Simulation summary

1. Al3Sc (scandium trialuminide) (space group Pm-3m), Al_Sc at the (111) CTB, twinned by reflection, its bulk site taken as zero: PBEsol on rescaled r2SCAN geometries (VASP) (remark: not checked against measurements) site energy ΔE for 12-fold Al coordination, 0.0 Å from the central plane of the planar defect -0.118 eV, site energy ΔE for 12-fold Al coordination, 2.3 Å from the central plane of the planar defect -0.169 eV
2. gaseous V(NH2)4⁻, triplet, anion of: tetraamidovanadium: ωB97X-D3(BJ) zero point energy (ZPE) 2.645 eV
3. gas-phase reaction SiFI3 → SiFI + I2: ωB97M-V//PBE0-D3(BJ) (remark: this method missed its lab check on main-group barriers; spin-contaminated) activation enthalpy at 298 K (one step) 311.8 kJ mol⁻¹
4. the gas-phase ion-pair formation e⁻ + YCl2(SMe) → YCl(SMe)⁺ + Cl⁻ + e⁻: ωB97M-V//ωB97X-D3(BJ) (remark: not checked against measurements) 0 K thermochemical threshold energy 7.95 eV
5. gas-phase reaction CoCp(CO)(PH3) → CoCp(CO) + PH3: a collision-limit estimate on r2SCAN-D4//PBE0-D3(BJ) (remark: not checked against measurements) common logarithm of an upper bound on the high-pressure-limit rate constant in s⁻¹ at 200 °C 4.7, common logarithm of an upper bound on the high-pressure-limit rate constant in s⁻¹ at 300 °C 7.2, common logarithm of an upper bound on the high-pressure-limit rate constant in s⁻¹ at 400 °C 8.8
6. zinc-blende Si0.5Ge0.5 (space group F-43m), B at an interstitial site, an ordered alloy, charge 0, spin 1/2, about Cs symmetry, nucleus: Si with 4 Ge at 2.40 to 2.46 Å, 5.85 Å from the atom with the most spin: DD-PBE0 on HSE06 geometries (remark: this charge is never the stable one; the isotropic part lacks core polarization) ²⁹Si isotropic hf coupling (A_xx + A_yy + A_zz)/3 -56.2 MHz, axial spin-dipolar term b of the ²⁹Si A-tensor (A∥ = a_iso + 2b) -3.99 MHz
7. ZnInGaO4 (IGZO) (space group R3m), Al atom occupying an In lattice site, ordered structure, neutral defects, concentration 1 × 10²⁰ cm⁻³, directionally averaged: HSE06 (partly with r2SCAN force constants) + T-matrix and Boltzmann transport (remark: the same calculation in r2SCAN missed its lab check; the real, disordered material conducts heat much less well) lattice contribution to thermal conductivity at 300 K including boundary scattering with L_b = 20 nm 5.49 W/m-K, lattice contribution to thermal conductivity at 300 K including boundary scattering with L_b = 100 nm 9.81 W/m-K, lattice contribution to thermal conductivity at 300 K including boundary scattering with L_b = 1000 nm 16.7 W/m-K
8. wurtzite gallium(III) nitride (space group P63mc), Ti at an interstitial site, charge +2, spin 1, about C3v symmetry, nucleus: Ga with 4 N at 1.94 to 1.97 Å, 4.08 Å from the atom with the most spin, mean of 3 alike: HSE (remark: the isotropic part lacks core polarization) isotropic hf interaction constant a of ⁶⁹Ga -6.26 MHz, ⁶⁹Ga anisotropic hyperfine parameter b (A∥ = a + 2b) -0.39 MHz
9. reaction in water from reactants H3PO4 and Si(OH)2(NHSiH3)(CH2SiH3) to products SiH3(NH2) and Si(OH)2(CH2SiH3)(OP(O)(OH)2), solutes in molecular (undissociated) form, 1 M in pure water, implicit solvation only: r2SCAN-D4/SMD//B3LYP-D4 (remark: checked against only a few measurements) reaction Gibbs energy Δ_rG at 25 °C -38.5 kJ mol⁻¹
10. near-interface V_O at Si(001)/SiO2, interface model 2, 5.0 Å into the amorphous SiO2 from interface 1, total charge 0, reaction: Si-Si + H2O → Si-OH + H-Si: r²SCAN (remark: one path at one site in one model; may include a change elsewhere in the stack; not checked against measurements) energy of the reaction-path starting point relative to the neutral site and H2O at infinite separation -0.38 eV, apparent activation energy relative to the separated neutral site and gas-phase H2O 0.95 eV, final-state energy relative to the isolated neutral site and gas-phase H2O -2.06 eV
11. gaseous BH2, name: boron dihydride: ωB97X-D3(BJ) zero point energy (ZPE) 0.394 eV
12. the (331)[1-10] symmetric tilt grain boundary in rutile SnO2: HSE (remark: not checked against measurements; a lower structure may exist) work of separation, W_sep 1.55 J/m²
13. gaseous Rh(SiH3), name: (silyl)rhodium: binary-encounter-Bethe (BEB) theory on Hartree-Fock orbitals with an ωB97M-V threshold (remark: not checked against measurements; Hartree-Fock's electronic state may differ from DFT's) total cross section for ionization by electron impact at 10 eV 0.351 Å², total cross section for ionization by electron impact at 12 eV 0.994 Å², total cross section for ionization by electron impact at 15 eV 2.64 Å², total cross section for ionization by electron impact at 20 eV 5.10 Å², total cross section for ionization by electron impact at 30 eV 8.14 Å², total cross section for ionization by electron impact at 50 eV 10.1 Å²
14. elementary step *Al(CH3CH(CH2)CH3)(Me-amd) → *Al(CH3CH(CH2)CH3) + *Me-amd on the Al/Ni termination of NiAl(110), Me-amd: N,N'-dimethylacetamidinate: rev-vdW-DF2 (remark: this method puts whole depositions too far uphill) reaction energy at infinite separation of the adsorbed species 0.50 eV
15. N2 adsorbed on the fluorinated m-ZrO2(-111) surface with a surface F density of 18.0 nm⁻², undissociated, 0.75 molecules/nm²: r2SCAN+rVV10 (remark: the surface is metastable, as it has a lower form) distortion energy of the surface on adsorption 0.06 eV, adsorbate preparation energy 0.00 eV, ΔE_int of the deformed adsorbate and slab -0.29 eV, ΔE_c,nl on adsorption (nonlocal dispersion term) -0.13 eV, change in zero-point vibrational energy on adsorption 0.04 eV, highest-frequency harmonic mode of the adsorbate 2439 cm-1
16. bare Mo(110), dicarbonyl(methylcyclopentadienyl)(nitrosyl)molybdenum adsorbed on a full inhibitor layer of butanethiol (bound by BuSH → C4H9S* + ½ H2; 5.9 per nm²), less one molecule per cell,, 1.54 nm² cell: transition-state theory on optB88-vdW//r2SCAN+rVV10 (remark: not checked against measurements; it binds more strongly between the inhibitors; with estimated vibrations) log10 of the molecular desorption rate constant in s⁻¹ at 150 °C 12.3
17. interstitial Ru in a-SiOₓ with stoichiometry parameter x = 1.5, charge state 0, averaged over the lowest-energy site in each cell: r²SCAN (remark: the glass is a bond-switching model) total magnetization 0 μ_B
18. α-cristobalite SiO2(101) with 4.9 single silanols per nm², reaction O-SiPh(OMe)2* + H2O → O-SiPh(OH)(OMe)* + MeOH (co-reactant's ligand exchange; following O-H* + SiPh(OMe)3 → O-SiPh(OMe)2* + MeOH; the grafted Si is bonded to one O of the surface), 1.63 nm² cell: r2SCAN+rVV10 (remark: not checked against measurements) E_ads of the unreacted molecule (negative = bound) -0.80 eV, reaction energy ΔE, separated reactants → separated products 0.08 eV, reaction energy at the most stable site found, from separated reactants to separated products -0.05 eV, pre-desorption reaction energy, from separated reactants to adsorbed products -0.68 eV, E_des of the gaseous product 0.76 eV
19. Sb (elemental antimony) (space group Pm-3m), relaxed using the r2SCAN functional: LAK + Boltzmann transport with a constant mean free path (remark: not checked against measurements; without dispersion, so weakly bound layers or chains may lie too far apart; the lattice has imaginary phonons at 295 K in one or more functionals) orbital contribution to the transverse MR ratio (3-axis avg., B·λ = 100 T·nm) 0.82 %, orbital contribution to the transverse MR ratio (3-axis avg., B·λ = 1000 T·nm) 22 %, longitudinal Lorentz-force magnetoresistance Δρ/ρ_0 (three-axis mean, B × mean free path = 100 T nm) 0.14 %, longitudinal Lorentz-force magnetoresistance Δρ/ρ_0 (three-axis mean, B × mean free path = 1000 T nm) 3.2 %
20. bare Ag(111) surface, ordered monolayer of the carboxylic acid C19H38O2 (R-COOH → RCOO* + ½ H2, R = octadecyl): rev-vdW-DF2 (remark: not checked against measurements; a small difference, which magnifies errors) ΔE per added molecule (3.97 → 4.63 molecules/nm², ΔE < 0 favorable) -1.6 eV, ΔE per added molecule (4.63 → 5.56 molecules/nm², ΔE < 0 favorable) -2.0 eV
21. diamond-cubic germanium, K at an interstitial site: DD-RSH-CAM + a hydrogenic model with r2SCAN's band mass (remark: an unsure finite-size correction; a lower state may be missing; spin-orbit coupling matters here, and is left out; too shallow, from the light mass at Γ; this method missed its lab check) (+/0) level relative to the valence band maximum 0.71 eV, (+/0) level's depth below the conduction band minimum 0.00 eV
22. clean W(110) surface, reaction [S]* + Mo(C6H6)2 → [S]Mo(C6H6)* + C6H6 at a full inhibitor layer of butanethiol (bound by BuSH → C4H9* + S* + ½ H2; 2.7 per nm²), simulation cell cross-section 1.48 nm²: r2SCAN+rVV10 (remark: not checked against measurements; a structure isn't fully relaxed) overall reaction energy, separated reactants to separated products 1.27 eV
23. amorphous In-Zn oxide (In:Zn = 1:5), Zn atom (bonded to 4 O; 3.19 Å from the defect) at an O vacancy (charge 0; the missing O was bonded to 3 In; nearest metals In at 1.8 Å, In at 1.9 Å, In at 2.3 Å, Zn at 3.1 Å and Zn at 3.2 Å): LAK on r2SCAN geometries (remark: such values missed their lab check; a learned potential made the glass; the sign means little, as η is near 1) ⁶⁷Zn NMR quadrupolar coupling parameter C_Q -19.0 MHz
24. gaseous RuBr(CO)2, name: bromodicarbonylruthenium: binary-encounter-Bethe (BEB) theory on Hartree-Fock orbitals with an ωB97M-V threshold (remark: not checked against measurements; Hartree-Fock's electronic state may differ from DFT's) peak electron-impact TICS 13.6 Å², energy of the electron-impact ionisation cross-section maximum 80 eV
25. gaseous Zn(NMe2)⁺, triplet, cation of: (dimethylamido)zinc: ωB97X-D3(BJ) r(Zn-N) 2.066 Å
26. Ir (iridium) (space group Fm-3m), freestanding [111]-oriented nanowire, 0.92 nm in diameter,, 31-atom repeat unit: r²SCAN (remark: this method missed its lab check on elements' work functions; magnetic here, unlike the bulk, perhaps spuriously) work function 5.09 eV
27. one V atom on free-standing monolayer 1H-WS2 with one W vacancy: RPBE on r2SCAN+rVV10 geometries (remark: not checked against measurements; leaving the opening costs more) activation energy for penetration of the sheet from its lowest-energy site 6.03 eV
28. InP (indium(III) phosphide) (space group F-43m), As substituting for P at the (110) antiphase boundary, after shear displacement parallel to the boundary plane, starting from the ideal structure, defect charge q = 0: r²SCAN Bader charge on As at the site closest to the fault plane -0.53 e, shortest interatomic distance from As at the site adjacent to the fault plane (closest site) 2.332 Å, Q_Bader(As), far from the fault -0.86 e, distance between As and its closest neighboring atom, far from the fault 2.614 Å, V_rel (far from the fault) 4.9 Å³
29. supported Pt_2 cluster on bare m-HfO2(-111), most stable configuration found, no reaction with the surface: GGA-PBEsol (remark: the same calculation in r2SCAN+rVV10 missed its lab check; rests on an intact structure that is metastable against reacting with the surface; a lower structure may have been missed) average adatom–adatom binding energy per atom of the cluster, isolated-adatom reference (positive = attractive) 0.58 eV, dissociation energy for loss of one atom as an isolated adatom 1.15 eV
30. SiCl2(ads) on Rh(211): r2SCAN+rVV10//rev-vdW-DF2 (remark: the same calculation in rev-vdW-DF2 missed its lab check; some starts fell apart, so it may be short-lived; the slab's lower magnetic state isn't used) energy of adsorption (negative = exothermic) -4.50 eV, ΔE_f (vs. HCl(g), SiH4(g), H2(g)) -4.42 eV
31. amorphous 4:1:1 indium-gallium-zinc oxide, In atom (bonded to 6 O at 2.05 to 2.38 Å), undefected host, quenched structure no. 4: r2SCAN with semicore states (remark: such values missed their lab check, which had only other elements; a learned potential made the glass; the sign means little, as η is near 1) quadrupole coupling constant C_Q of ¹¹⁵In -167 MHz
32. elementary step CH3C(CH3)OH* + * → CH3C(CH2)OH* + H* on Co(0001): harmonic transition-state theory on optB88-vdW//rev-vdW-DF2 (remark: the same calculation in rev-vdW-DF2 missed its lab check on barriers) log10 k_fwd (s⁻¹) at 200 °C 8.4, log10 k_fwd (s⁻¹) at 300 °C 9.2, log10 k_fwd (s⁻¹) at 400 °C 9.7, lg(k_rev/s⁻¹) at 300 °C, site-normalised, unit coverages 4.8